Calculated properties

Sc5ZrN6 (space group C2/m), (010) surface, 9.5 Å film by r2SCAN meta-GGA -> density of states within about 0.2 eV of the Fermi level 0.208 states/eV per atom
Fe4 Mn1 V5(110) slab (space group P4/mmm, no. 123), 4.0 Å thick film by GGA-PBEsol -> density of states within about 0.2 eV of the Fermi level 1.063 states/eV per atom, spin polarisation near the Fermi level -2.14 %
Pd2Ag2Al (space group I4/mmm), (110) surface, 8.2 Å film by r2SCAN meta-GGA (remark: doubtful) -> density of states within about 0.2 eV of the Fermi level 0.254 states/eV per atom
Mg1 Pd4 Sn2 Y1(11-20) slab (space group R-3m, no. 166), 9.2 Å thick film by GGA-PBEsol (remark: doubtful) -> density of states within about 0.2 eV of the Fermi level 0.501 states/eV per atom